Calculated properties

With r2SCAN, we obtain for Sc6PtAs2S3 (No. 12) an electric field gradient V_zz at As of -0.82 ×10²¹ V/m², an EFG asymmetry parameter η at the As site of 0.46, a magnitude of the As quadrupole coupling constant of 6.19 MHz and a highest zero-field quadrupole resonance frequency of the As nuclei of 3.20 MHz.

With r2SCAN, we obtain for GeO2 (Ima2) an electric field gradient V_zz at Ge of -1.37 ×10²¹ V/m², an EFG asymmetry parameter η at the Ge site of 0.92, a magnitude of the Ge quadrupole coupling constant of 6.50 MHz and a highest zero-field quadrupole resonance frequency of the Ge nuclei of 1.01 MHz.

Calculations on V2CoPt (P4/mmm) with r2SCAN yield an electric field gradient V_zz at V of 1.79 ×10²¹ V/m², an EFG asymmetry parameter η at the V site of 0.69, a magnitude of the V quadrupole coupling constant of 2.25 MHz, a highest zero-field quadrupole resonance frequency of the V nuclei of 0.458 MHz, an electric field gradient V_zz at Co of 1.63 ×10²¹ V/m² and an EFG asymmetry parameter η at the Co site of 0.00.

Calculations on CsKSnF6 (No. 149) with r2SCAN yield an electric field gradient V_zz at Cs of -0.70 ×10²¹ V/m², an EFG asymmetry parameter η at the Cs site of 0.00, a magnitude of the Cs quadrupole coupling constant of 0.058 MHz, a highest zero-field quadrupole resonance frequency of the Cs nuclei of 0.012 MHz, an electric field gradient V_zz at K of 2.41 ×10²¹ V/m² and an EFG asymmetry parameter η at the K site of 0.00.

With r2SCAN, we obtain for LaCo2BP (I4mm) an electric field gradient V_zz at P of -0.27 ×10²¹ V/m² and an EFG asymmetry parameter η at the P site of 0.00.

With r2SCAN, we obtain for Li2CdW2O8 (No. 2) an electric field gradient V_zz at Li of 0.05 ×10²¹ V/m², an EFG asymmetry parameter η at the Li site of 0.45, a magnitude of the Li quadrupole coupling constant of 0.048 MHz, a highest zero-field quadrupole resonance frequency of the Li nuclei of 0.025 MHz, an electric field gradient V_zz at Cd of 4.31 ×10²¹ V/m² and an EFG asymmetry parameter η at the Cd site of 0.45.

With r2SCAN, we obtain for MgFe22B6 (No. 225) an electric field gradient V_zz at Mg of 0.00 ×10²¹ V/m², an electric field gradient V_zz at B of 0.36 ×10²¹ V/m², an EFG asymmetry parameter η at the B site of 0.00, a magnitude of the B quadrupole coupling constant of 0.350 MHz and a highest zero-field quadrupole resonance frequency of the B nuclei of 0.175 MHz.

Calculations on SrAt2·2H2O (C2/c) with r2SCAN yield an electric field gradient V_zz at Sr of 6.12 ×10²¹ V/m², an EFG asymmetry parameter η at the Sr site of 0.67, a magnitude of the Sr quadrupole coupling constant of 45.1 MHz, a highest zero-field quadrupole resonance frequency of the Sr nuclei of 7.25 MHz, an electric field gradient V_zz at O of -13.2 ×10²¹ V/m² and an EFG asymmetry parameter η at the O site of 0.81.

Calculations on Sr2CaPd7B2 (No. 166) with r2SCAN yield an electric field gradient V_zz at Sr of -1.65 ×10²¹ V/m², an EFG asymmetry parameter η at the Sr site of 0.00, a magnitude of the Sr quadrupole coupling constant of 12.2 MHz, a highest zero-field quadrupole resonance frequency of the Sr nuclei of 2.03 MHz, an electric field gradient V_zz at Ca of 4.00 ×10²¹ V/m² and an EFG asymmetry parameter η at the Ca site of 0.00.

Calculations on NaSnVO5 (No. 15) with r2SCAN yield an electric field gradient V_zz at Na of 1.47 ×10²¹ V/m², an EFG asymmetry parameter η at the Na site of 0.98, a magnitude of the Na quadrupole coupling constant of 3.70 MHz, a highest zero-field quadrupole resonance frequency of the Na nuclei of 2.13 MHz, an electric field gradient V_zz at Sn of -21.0 ×10²¹ V/m² and an EFG asymmetry parameter η at the Sn site of 0.06.

With r2SCAN, we obtain for Y2Mg3Cu9 (No. 21) an electric field gradient V_zz at Y of -1.72 ×10²¹ V/m² and an EFG asymmetry parameter η at the Y site of 0.15.

Calculations on Sc3TiPt4 (No. 139) with r2SCAN yield an electric field gradient V_zz at Ti of -0.26 ×10²¹ V/m², an EFG asymmetry parameter η at the Ti site of 0.00, a magnitude of the Ti quadrupole coupling constant of 1.54 MHz and a highest zero-field quadrupole resonance frequency of the Ti nuclei of 0.330 MHz.

Calculations on Nb2Ru5Ir (Pbam) with r2SCAN yield an electric field gradient V_zz at Nb of 0.49 ×10²¹ V/m², an EFG asymmetry parameter η at the Nb site of 0.23, a magnitude of the Nb quadrupole coupling constant of 3.81 MHz and a highest zero-field quadrupole resonance frequency of the Nb nuclei of 0.633 MHz.

Calculations on Fr2USe4 (I4/mmm) with r2SCAN+rVV10 yield an electric field gradient V_zz at Fr of 1.12 ×10²¹ V/m² and an EFG asymmetry parameter η at the Fr site of 0.00.

With r2SCAN+rVV10, we obtain for C14H12BClN2O2 (C2/m) an electric field gradient V_zz at Cl of 34.0 ×10²¹ V/m², an EFG asymmetry parameter η at the Cl site of 0.11, a magnitude of the Cl quadrupole coupling constant of 67.1 MHz and a highest zero-field quadrupole resonance frequency of the Cl nuclei of 33.6 MHz.

Calculations on Li5ReN4 (No. 59) with r2SCAN yield an electric field gradient V_zz at Re of 11.1 ×10²¹ V/m², an EFG asymmetry parameter η at the Re site of 0.35, a magnitude of the Re quadrupole coupling constant of 521 MHz and a highest zero-field quadrupole resonance frequency of the Re nuclei of 153 MHz.

Calculations on CsRb2CeI8 (No. 10) with r2SCAN+rVV10 yield an electric field gradient V_zz at Cs of -1.91 ×10²¹ V/m², an EFG asymmetry parameter η at the Cs site of 0.84, a magnitude of the Cs quadrupole coupling constant of 0.159 MHz, a highest zero-field quadrupole resonance frequency of the Cs nuclei of 0.031 MHz, an electric field gradient V_zz at Rb of -1.92 ×10²¹ V/m² and an EFG asymmetry parameter η at the Rb site of 0.56.

With r2SCAN, we obtain for Rb3AgBe2F8 (No. 164) an electric field gradient V_zz at Ag of -2.48 ×10²¹ V/m², an EFG asymmetry parameter η at the Ag site of 0.00, an electric field gradient V_zz at Be of -0.25 ×10²¹ V/m², an EFG asymmetry parameter η at the Be site of 0.00, a magnitude of the Be quadrupole coupling constant of 0.314 MHz and a highest zero-field quadrupole resonance frequency of the Be nuclei of 0.157 MHz.

Calculations on BaPt3P (P4/nmm) with r2SCAN yield an electric field gradient V_zz at Ba of -3.22 ×10²¹ V/m², an EFG asymmetry parameter η at the Ba site of 0.00, a magnitude of the Ba quadrupole coupling constant of 18.4 MHz, a highest zero-field quadrupole resonance frequency of the Ba nuclei of 9.19 MHz, an electric field gradient V_zz at P of 0.52 ×10²¹ V/m² and an EFG asymmetry parameter η at the P site of 0.00.

With r2SCAN, we obtain for VCu4ZnAl2 (No. 123) an electric field gradient V_zz at V of -0.40 ×10²¹ V/m², an EFG asymmetry parameter η at the V site of 0.28, a magnitude of the V quadrupole coupling constant of 0.502 MHz, a highest zero-field quadrupole resonance frequency of the V nuclei of 0.107 MHz, an electric field gradient V_zz at Cu of -1.96 ×10²¹ V/m² and an EFG asymmetry parameter η at the Cu site of 0.10.

With r2SCAN+rVV10, we obtain for BaAgScTe2Se (Cmcm) an electric field gradient V_zz at Sc of 1.41 ×10²¹ V/m², an EFG asymmetry parameter η at the Sc site of 0.23, a magnitude of the Sc quadrupole coupling constant of 7.49 MHz, a highest zero-field quadrupole resonance frequency of the Sc nuclei of 1.60 MHz, an electric field gradient V_zz at Te of 8.35 ×10²¹ V/m² and an EFG asymmetry parameter η at the Te site of 0.74.

Calculations on C4H18B2P2 (P21/c) with r2SCAN+rVV10 yield an electric field gradient V_zz at B of 1.16 ×10²¹ V/m², an EFG asymmetry parameter η at the B site of 0.04, a magnitude of the B quadrupole coupling constant of 1.14 MHz, a highest zero-field quadrupole resonance frequency of the B nuclei of 0.570 MHz, an electric field gradient V_zz at P of -8.10 ×10²¹ V/m² and an EFG asymmetry parameter η at the P site of 0.32.

With r2SCAN+rVV10, we obtain for EuGdAgTe3 (P21/m) an electric field gradient V_zz at Ag of 1.76 ×10²¹ V/m², an EFG asymmetry parameter η at the Ag site of 0.23, an electric field gradient V_zz at Eu of -5.02 ×10²¹ V/m², an EFG asymmetry parameter η at the Eu site of 0.16, a magnitude of the Eu quadrupole coupling constant of 110 MHz and a highest zero-field quadrupole resonance frequency of the Eu nuclei of 32.7 MHz.

With r2SCAN+U+rVV10, we obtain for NaFeBr4 (Pnma) an electric field gradient V_zz at Na of -0.38 ×10²¹ V/m², an EFG asymmetry parameter η at the Na site of 0.86, a magnitude of the Na quadrupole coupling constant of 0.949 MHz, a highest zero-field quadrupole resonance frequency of the Na nuclei of 0.529 MHz, an electric field gradient V_zz at Fe of -2.11 ×10²¹ V/m² and an EFG asymmetry parameter η at the Fe site of 0.75.